Computed values

r2SCAN+rVV10 run on F9MnTi2 in #164, Zr dopant on a Ti site, doped with 16.7% zirconium finished: M_tot per cell = 18 μB, largest atomic spin magnetic moment = 4.356 μB
PBEsol run on O2Sc in #12, P dopant on an O site (next to 4 Sc), 1 out of 16 finished: M_tot per cell = 1 μB, largest atomic spin magnetic moment = 0.161 μB
revM11 run on CuO8SrW2 in #2, La dopant on a Sr site, 1 out of 4 finished: M_tot per cell = 3 μB, largest atomic spin magnetic moment = 0.748 μB
PBEsol run on orthorhombic perovskite GaLaO3, Pr dopant on a La site, 1 out of 8 finished: M_tot per cell = 2 μB, largest atomic spin magnetic moment = 1.893 μB
r²SCAN run on CdCrF6 in #148, Bi dopant on a Cd site, 1 out of 4 finished: M_tot per cell = 9 μB, largest atomic spin magnetic moment = 1.999 μB
PBEsol run on cubic Co3O4, neutral Li at an interstitial site, supercell size: 28 atoms (remark: doubtful: the moment doesn't fit the electron count, so bands are partly filled on this k-mesh) finished: M_tot per cell = 0.678 μB, largest atomic spin magnetic moment = 2.078 μB
BEEF-vdW run on Cd5S6Zn in #6, neutral vacancy on the Cd sublattice (site 5 of 5), supercell size: 24 atoms (remark: doubtful: the moment doesn't fit the electron count, so bands are partly filled on this k-mesh) finished: M_tot per cell = 1.6 μB, largest atomic spin magnetic moment = 0.257 μB
PBEsol run on GeSi10Sn in #25, P dopant on a Si site (site 8 of 10), 1 out of 20 (remark: doubtful) finished: M_tot per cell = 0.093 μB, largest atomic spin magnetic moment = 0.011 μB
PBEsol run on LiNb3O8 in #8, Mg dopant on a Li site, 1 out of 4 (remark: doubtful: the moment doesn't fit the electron count, so bands are partly filled on this k-mesh) finished: M_tot per cell = 0.505 μB, largest atomic spin magnetic moment = 0.095 μB
r²SCAN run on AsGa4P2Sb in #17, Ge dopant on a P site (site 1 of 2), 1 out of 8 (remark: doubtful) finished: M_tot per cell = 0.222 μB, largest atomic spin magnetic moment = 0.048 μB
LDA run on wurtzite-derived Mg2N3P, Se dopant on a N site (next to 2 P), 1 out of 18 finished: M_tot per cell = 0.999 μB, largest atomic spin magnetic moment = 0.131 μB
r2SCAN+rVV10 run on Ba2O4V in #14, P dopant on an O site (site 3 of 4), 1 out of 16 finished: M_tot per cell = 3 μB, largest atomic spin magnetic moment = 0.741 μB